PBE predicts that γ-Sn3N4 (+3.6% shear strain between [110] and [001]) has an energy relative to the unstrained cell of 6.872 meV/atom and a shear stress of 4.470 GPa.

PBE predicts that tetragonal AuIn3 (#123) has a theoretical band gap of 0.00 eV.